According to r²SCAN, Pd₂BiSb (P6̄m2) has an average volume per atom of 22.6 Å³ per atom.
According to r²SCAN+rVV10, from the optical spectrum, Sr₃Ag₄I (R3̄m) has a conduction-electron plasma energy of 3.73 eV.
At the r²SCAN level, CaZnAl (Imma) shows a flat-surface solar absorptance of 29 %, a plasmonic quality factor −ε1/ε2 at 300 nm of 0.31, a reflectance R at λ = 300 nm of 47 %, a T_vis (daylight, 10 nm thick film) of 30 % and a polarization-dependent reflectance difference (300 nm) of 8 points.
According to HSE06, Ge₅Te₂ (P4̄m2) has a calculated electronic band gap of 0.00 eV.
At the r²SCAN+rVV10 level, SrIr2BP (I4mm) shows an average volume per atom of 17.0 Å³ per atom.
At the r²SCAN with independent particles and HSE06's gap level, NaSnP (P6₃mc) shows a variation of the optical absorption onset with polarisation of 0.56 eV.
According to PBEsol with the coupling to phonons, L21 Cu₂ZnAl (Fm3̄m) has a Sommerfeld constant γ of 2.19 mJ/(mol K²).
At the PBEsol level, BaMg₂NiH₈ (P3̄m1) (wavelength: 633, thickness: 10) shows a lowest principal plasma energy of 1.91 eV, a width of the transparency window above the lowest plasmon of 0.00 eV, a reflectance R at λ = 633 nm of 32 %, a plasmonic quality factor −ε1/ε2 at 633 nm of 0.03, a lightness L* of 59 and an a* of 1.
At the r²SCAN+rVV10 level, ordered BiI₀.₇₅Br₀.₂₅ (Cmc2₁) shows a hole effective mass in the heaviest direction of 12.8 m_e, an energy separation to the next band at the valence band maximum of 0.03 eV, a smallest splitting between the lowest and next conduction bands near the conduction band minimum of 0.00 eV and a minimum splitting between the top two valence bands near the VBM of 0.00 eV.
According to r²SCAN+rVV10, α-HC(NH₂)₂SnI₃ (Amm2) has a calculated electronic band gap of 0.57 eV.
According to r²SCAN, ZrFeAl5 (P4/mmm) has a ΔHf of -0.39 eV per atom.
At the r²SCAN level, BaLaBiSeS₃ (Pnma) shows a magnetic moment of 0.00 μB/atom.